Relaxed structures from a DFT study of CH2C(CH)N adsorbed on Al/Cu-terminated θ-CuAl2(101)

They can include metastable forms and reference structures, such as a clean host or a free molecule. Learned potentials proposed many of the starting structures, and made any amorphous part.

A slab (Al48C3Cu24H3N), relaxed in rev-vdW-DF2 with the first 30 atoms held:
79
Lattice="12.0884 0 0 -3.0221 11.6434 0 0 0 22.5" pbc="T T F"
Al 3.979 2.763 6
Al 10.023 2.763 6
Al 0.957 6.644 6
Al 7.001 6.644 6
Al -2.065 10.525 6
Al 3.979 10.525 6
Cu 0 1.254 6.348
Cu 6.044 1.254 6.348
Cu 3.022 5.135 6.348
Cu 9.066 5.135 6.348
Cu 0 9.016 6.348
Cu 6.044 9.016 6.348
Al 0.957 3.626 6.696
Al 7.001 3.626 6.696
Al 3.979 7.507 6.696
Al 10.023 7.507 6.696
Al 0.957 11.388 6.696
Al 7.001 11.388 6.696
Al 2.065 1.235 7.896
Al 8.11 1.235 7.896
Al -0.957 5.116 7.896
Al 5.088 5.116 7.896
Al 2.065 8.997 7.896
Al 8.11 8.997 7.896
Cu 3.022 3.607 8.244
Cu 9.066 3.607 8.244
Cu 0 7.488 8.244
Cu 6.044 7.488 8.244
Cu 3.022 11.369 8.244
Cu 9.066 11.369 8.244
Al 5.053 2.072 8.611
Al 11.159 2.077 8.61
Al 2.056 5.966 8.588
Al 8.07 5.953 8.601
Al -0.992 9.835 8.572
Al 5.068 9.857 8.579
Al 3.986 7.486 9.745
Al 0.952 11.329 9.694
Al 0.979 3.591 9.775
Al 7.018 3.554 9.805
Al 10.041 7.449 9.756
Al 7.019 11.309 9.763
Cu 9.078 2.002 10.083
Cu -0.006 5.923 10.123
Cu 3.008 9.837 10.143
Cu 9.044 9.787 10.138
Cu 2.999 2.071 10.21
Cu 5.994 5.894 10.189
Al 3.987 4.384 10.45
Al 9.98 4.402 10.436
Al 0.936 0.457 10.485
Al 0.982 8.294 10.465
Al 6.987 8.272 10.484
Al 6.977 0.547 10.575
Al 8.072 5.925 11.644
Al -1.014 9.693 11.631
Al 5.008 1.95 11.744
Al 11.011 1.962 11.718
Al 5.033 9.753 11.658
Cu 2.986 0.337 11.94
Al 1.743 6.05 11.928
Cu 9.082 0.386 12.026
Cu -0.149 4.289 11.961
Cu 3.024 8.226 12.028
Cu 9.074 8.185 12.03
Cu 6.256 4.322 12.165
N 3.276 4.949 12.225
Al 1.528 2.442 12.31
Al 8.041 2.635 12.318
Al 4.668 6.422 12.295
Al 1.673 10.313 12.324
Al -1.356 6.423 12.352
Al 7.698 10.252 12.352
C 4.839 3.42 13.235
C 3.535 3.968 13.19
C 2.433 3.416 13.947
H 5.068 2.847 14.146
H 1.663 4.126 14.278
H 2.724 2.711 14.734

A slab (Al48C3Cu24H3N), relaxed in rev-vdW-DF2 with the first 30 atoms held:
79
Lattice="12.0884 0 0 -3.0221 11.6434 0 0 0 22.5" pbc="T T F"
Al 3.979 2.763 6
Al 10.023 2.763 6
Al 0.957 6.644 6
Al 7.001 6.644 6
Al -2.065 10.525 6
Al 3.979 10.525 6
Cu 0 1.254 6.348
Cu 6.044 1.254 6.348
Cu 3.022 5.135 6.348
Cu 9.066 5.135 6.348
Cu 0 9.016 6.348
Cu 6.044 9.016 6.348
Al 0.957 3.626 6.696
Al 7.001 3.626 6.696
Al 3.979 7.507 6.696
Al 10.023 7.507 6.696
Al 0.957 11.388 6.696
Al 7.001 11.388 6.696
Al 2.065 1.235 7.896
Al 8.11 1.235 7.896
Al -0.957 5.116 7.896
Al 5.088 5.116 7.896
Al 2.065 8.997 7.896
Al 8.11 8.997 7.896
Cu 3.022 3.607 8.244
Cu 9.066 3.607 8.244
Cu 0 7.488 8.244
Cu 6.044 7.488 8.244
Cu 3.022 11.369 8.244
Cu 9.066 11.369 8.244
Al 5.065 2.074 8.569
Al 11.145 2.078 8.629
Al 8.042 5.946 8.607
Al 2.06 5.976 8.598
Al -0.993 9.838 8.577
Al 5.078 9.857 8.581
Al 0.975 11.32 9.701
Al 0.965 3.587 9.762
Al 7.003 3.56 9.804
Al 10.021 7.447 9.75
Al 3.997 7.492 9.77
Al 7.02 11.317 9.764
Cu 9.065 2.024 10.131
Cu -0.032 5.923 10.107
Cu 3.021 9.812 10.136
Cu 9.048 9.799 10.144
Cu 3.001 2.053 10.178
Cu 5.954 5.912 10.214
Al 0.984 8.316 10.447
Al 7.094 0.44 10.465
Al 0.962 0.48 10.52
Al 3.986 4.343 10.495
Al 9.967 4.381 10.459
Al 6.978 8.255 10.512
Al 5.112 1.894 11.535
Al 8.052 5.904 11.607
Al -1.003 9.724 11.636
Al 11.068 1.967 11.701
Al 5.04 9.733 11.69
Al 1.645 6.13 11.916
Cu 3.062 0.37 11.953
Cu 9.116 0.382 12.036
Cu -0.153 4.278 11.96
Cu 3.033 8.239 12.046
Cu 9.091 8.181 12.029
Cu 6.152 4.231 12.117
N 3.118 4.99 12.093
Al 1.678 2.582 12.311
Al 7.766 2.427 12.355
Al -1.381 6.389 12.351
Al 4.596 6.375 12.425
Al 7.704 10.236 12.351
Al 1.683 10.286 12.352
C 3.536 4.378 13.305
C 4.828 4.755 13.665
C 2.585 3.462 13.961
H 1.723 4.003 14.39
H 5.229 4.455 14.637
H 3.045 2.833 14.734

A slab (Al48C3Cu24H3N), relaxed in rev-vdW-DF2 with the first 30 atoms held:
79
Lattice="12.0884 0 0 -3.0221 11.6434 0 0 0 22.5" pbc="T T F"
Al 3.979 2.763 6
Al 10.023 2.763 6
Al 0.957 6.644 6
Al 7.001 6.644 6
Al -2.065 10.525 6
Al 3.979 10.525 6
Cu 0 1.254 6.348
Cu 6.044 1.254 6.348
Cu 3.022 5.135 6.348
Cu 9.066 5.135 6.348
Cu 0 9.016 6.348
Cu 6.044 9.016 6.348
Al 0.957 3.626 6.696
Al 7.001 3.626 6.696
Al 3.979 7.507 6.696
Al 10.023 7.507 6.696
Al 0.957 11.388 6.696
Al 7.001 11.388 6.696
Al 2.065 1.235 7.896
Al 8.11 1.235 7.896
Al -0.957 5.116 7.896
Al 5.088 5.116 7.896
Al 2.065 8.997 7.896
Al 8.11 8.997 7.896
Cu 3.022 3.607 8.244
Cu 9.066 3.607 8.244
Cu 0 7.488 8.244
Cu 6.044 7.488 8.244
Cu 3.022 11.369 8.244
Cu 9.066 11.369 8.244
Al 5.071 2.087 8.591
Al 11.084 2.077 8.607
Al 2.033 5.963 8.583
Al 8.103 5.973 8.588
Al -0.964 9.826 8.621
Al 5.07 9.841 8.573
Al 6.981 3.597 9.741
Al 3.997 7.446 9.708
Al 0.93 11.328 9.744
Al 0.969 3.568 9.758
Al 10.036 7.435 9.757
Al 7.007 11.332 9.793
Cu 3.02 2.046 10.135
Cu -0.018 5.921 10.137
Cu 6.045 5.94 10.133
Cu 9.063 9.796 10.148
Cu 8.991 2.047 10.189
Cu 3.001 9.816 10.16
Al 3.969 4.478 10.442
Al 0.923 0.502 10.463
Al 7.027 0.499 10.503
Al 10.005 4.389 10.52
Al 7.094 8.208 10.469
Al 0.959 8.285 10.533
Al 5.121 9.678 11.532
Al 11.099 2.03 11.615
Al 2.005 5.892 11.664
Al 8.06 5.856 11.726
Al -0.957 9.746 11.694
Al 4.779 2.277 11.883
Cu 2.888 0.403 11.988
Cu 0.036 4.314 12.03
Cu 6.028 4.377 12.022
Cu 3.066 8.192 11.966
Cu 9.12 8.159 12.038
Cu 9.147 0.385 12.102
N 5.992 0.846 12.121
Al 7.912 2.86 12.347
Al -1.317 6.405 12.343
Al 1.674 2.535 12.357
Al 4.696 6.438 12.351
Al 7.751 10.222 12.351
Al 1.999 10.707 12.351
C 6.674 0.627 13.356
C 7.879 1.275 13.591
C 2.91 11.25 14.136
H 5.056 0.058 14.639
H 8.334 1.146 14.579
H 3.495 10.667 14.856

A slab (Al48C3Cu24H3N), relaxed in rev-vdW-DF2 with the first 30 atoms held:
79
Lattice="12.0884 0 0 -3.0221 11.6434 0 0 0 22.5" pbc="T T F"
Al 3.979 2.763 6
Al 10.023 2.763 6
Al 0.957 6.644 6
Al 7.001 6.644 6
Al -2.065 10.525 6
Al 3.979 10.525 6
Cu 0 1.254 6.348
Cu 6.044 1.254 6.348
Cu 3.022 5.135 6.348
Cu 9.066 5.135 6.348
Cu 0 9.016 6.348
Cu 6.044 9.016 6.348
Al 0.957 3.626 6.696
Al 7.001 3.626 6.696
Al 3.979 7.507 6.696
Al 10.023 7.507 6.696
Al 0.957 11.388 6.696
Al 7.001 11.388 6.696
Al 2.065 1.235 7.896
Al 8.11 1.235 7.896
Al -0.957 5.116 7.896
Al 5.088 5.116 7.896
Al 2.065 8.997 7.896
Al 8.11 8.997 7.896
Cu 3.022 3.607 8.244
Cu 9.066 3.607 8.244
Cu 0 7.488 8.244
Cu 6.044 7.488 8.244
Cu 3.022 11.369 8.244
Cu 9.066 11.369 8.244
Al 5.091 2.087 8.574
Al 11.111 2.082 8.592
Al 2.026 5.958 8.581
Al 8.066 5.954 8.63
Al -0.964 9.863 8.586
Al 5.053 9.855 8.571
Al 3.941 7.456 9.707
Al 7.006 11.331 9.739
Al 0.974 11.352 9.748
Al 0.938 3.564 9.768
Al 7.005 3.571 9.816
Al 10.048 7.46 9.77
Cu 9.055 2.032 10.134
Cu 3.019 2.066 10.127
Cu -0.042 5.913 10.135
Cu 9.095 9.831 10.136
Cu 5.966 5.899 10.182
Cu 3.01 9.786 10.185
Al 7.122 8.317 10.397
Al 7.05 0.486 10.458
Al 0.982 0.555 10.519
Al 9.969 4.368 10.518
Al 0.957 8.312 10.472
Al 4.009 4.397 10.55
Al 5.116 1.947 11.549
Al 5.097 9.864 11.575
Al 11.121 1.967 11.675
Al 8.039 5.932 11.704
Al -0.969 9.834 11.666
Al 1.674 6.096 11.911
Cu 9.132 0.419 12.033
Cu -0.118 4.258 12.039
Cu 9.132 8.236 12.04
Cu 3.047 0.562 12.066
Cu 2.992 8.171 12.09
Cu 6.11 4.26 12.162
N 3.022 4.797 12.228
Al 5.43 7.235 12.151
Al 2.048 3.012 12.331
Al 1.672 10.377 12.327
Al 7.913 10.454 12.347
Al 7.771 2.467 12.358
Al -1.374 6.396 12.372
C 3.884 5.348 13.197
C 3.872 6.801 13.337
C 4.794 4.502 13.871
H 4.481 3.467 14.055
H 4.061 7.153 14.362
H 5.391 4.944 14.674

A slab (Al48C3Cu24H3N), relaxed in rev-vdW-DF2 with the first 30 atoms held:
79
Lattice="12.0884 0 0 -3.0221 11.6434 0 0 0 22.5" pbc="T T F"
Al 3.979 2.763 6
Al 10.023 2.763 6
Al 0.957 6.644 6
Al 7.001 6.644 6
Al -2.065 10.525 6
Al 3.979 10.525 6
Cu 0 1.254 6.348
Cu 6.044 1.254 6.348
Cu 3.022 5.135 6.348
Cu 9.066 5.135 6.348
Cu 0 9.016 6.348
Cu 6.044 9.016 6.348
Al 0.957 3.626 6.696
Al 7.001 3.626 6.696
Al 3.979 7.507 6.696
Al 10.023 7.507 6.696
Al 0.957 11.388 6.696
Al 7.001 11.388 6.696
Al 2.065 1.235 7.896
Al 8.11 1.235 7.896
Al -0.957 5.116 7.896
Al 5.088 5.116 7.896
Al 2.065 8.997 7.896
Al 8.11 8.997 7.896
Cu 3.022 3.607 8.244
Cu 9.066 3.607 8.244
Cu 0 7.488 8.244
Cu 6.044 7.488 8.244
Cu 3.022 11.369 8.244
Cu 9.066 11.369 8.244
Al 5.049 2.063 8.613
Al 11.157 2.094 8.62
Al 2.062 5.964 8.588
Al 8.074 5.958 8.608
Al -1.015 9.82 8.56
Al 5.073 9.843 8.596
Al 10.041 7.448 9.748
Al 0.927 11.295 9.67
Al 7.019 11.319 9.746
Al 7.052 3.55 9.771
Al 1.028 3.622 9.805
Al 3.952 7.451 9.773
Cu 2.932 1.983 10.15
Cu 9.082 2.019 10.123
Cu 0.002 5.936 10.145
Cu 9.028 9.775 10.127
Cu 3.005 9.86 10.116
Cu 5.987 5.932 10.213
Al 0.846 0.466 10.508
Al 7.039 0.509 10.541
Al 4.199 4.205 10.471
Al 10.024 4.394 10.467
Al 0.968 8.297 10.481
Al 6.994 8.271 10.49
Al 8.108 5.93 11.639
Al -1.057 9.654 11.655
Al 5.038 9.726 11.69
Al 4.955 1.631 11.766
Al 11.003 2.019 11.789
Al 1.975 5.974 11.751
Cu 2.88 0.264 11.909
Cu 9.112 0.374 12.039
Cu -0.045 4.32 11.996
Cu 9.066 8.175 12.036
Cu 3 8.321 11.987
Cu 6.328 4.365 12.109
Al 1.553 2.453 12.344
N 4.533 3.399 12.299
Al -1.331 6.438 12.35
Al 1.635 10.335 12.333
Al 7.724 10.252 12.346
Al 7.906 2.526 12.36
Al 4.692 6.582 12.365
C 3.627 3.883 13.207
C 3.352 5.298 13.185
C 2.826 2.96 13.973
H 2.829 5.666 14.084
H 3.314 2.03 14.286
H 2.208 3.409 14.759
